Simulation summary

* (101̄0) Nb₃Ti₃GeSi₂ surface (P6̄2m, no. 189), 11.8 Å thick: SG4 near-Fermi-level density of states (DOS, window half-width ≈ 0.2 eV) 0.891 states/eV per atom
* Mo₂TaC, (112̄0)-oriented slab, around 8 Å in thickness, indices relative to the ordered structure's axes, outermost Mo exchanged for Cr: hybrid DFT (HSE06) near-Fermi-level density of states (DOS, window half-width ≈ 0.2 eV) 0.402 states/eV per atom, spin polarisation in the vicinity of the Fermi level -6.44 %, maximum local spin moment 2.732 Bohr magnetons
* (100) SnPdAu₂ surface (I4̄m2, no. 119), 8.2 Å thick: DFT (LDA) (remark: doubtful) near-Fermi-level density of states (DOS, window half-width ≈ 0.2 eV) 0.468 states/eV per atom
* (101̄1) In₄Sr₂Ba₃ surface (P3̄m1, no. 164), 13.8 Å thick: WC near-Fermi-level density of states (DOS, window half-width ≈ 0.2 eV) 0.670 states/eV per atom
* ZrSnTe4 (Imma), (110) surface, 14.0 Å film: DFT-PBEsol near-Fermi-level density of states (DOS, window half-width ≈ 0.2 eV) 0.308 states/eV per atom
* NbRuNiAl (I-4m2), (100) surface, 6.0 Å film: hybrid DFT (HSE06) near-Fermi-level density of states (DOS, window half-width ≈ 0.2 eV) 0.470 states/eV per atom
* CrU₂N₃ (Immm, no. 71): DFT (r2SCAN) (remark: doubtful) near-Fermi-level density of states (DOS, window half-width ≈ 0.2 eV) 0.738 states/eV per atom, spin polarisation in the vicinity of the Fermi level 42.45 %, maximum local spin moment 1.750 Bohr magnetons
* (110) MoTa₃Si₂ surface (Fmm2, no. 42), 6.5 Å thick: DFT (LDA) near-Fermi-level density of states (DOS, window half-width ≈ 0.2 eV) 0.655 states/eV per atom
* (100) Co₃Fe surface (I4/mmm, no. 139), 8.7 Å thick: DFT (LDA) near-Fermi-level density of states (DOS, window half-width ≈ 0.2 eV) 1.369 states/eV per atom, spin polarisation in the vicinity of the Fermi level -49.41 %, maximum local spin moment 2.671 Bohr magnetons
* (001) Ir₂La₅ surface (C2/c, no. 15), 10.9 Å thick: MS1 near-Fermi-level density of states (DOS, window half-width ≈ 0.2 eV) 1.095 states/eV per atom
* (112̄0) Ti₃AsSe₃ surface (P6₃/m, no. 176), 9.8 Å thick: WC near-Fermi-level density of states (DOS, window half-width ≈ 0.2 eV) 0.628 states/eV per atom
* Ag4Cu, (001) film, about 11 Å thick ({103} on the underlying tetragonal axes), with Pd for the outermost Ag: hybrid DFT (HSE06) near-Fermi-level density of states (DOS, window half-width ≈ 0.2 eV) 0.206 states/eV per atom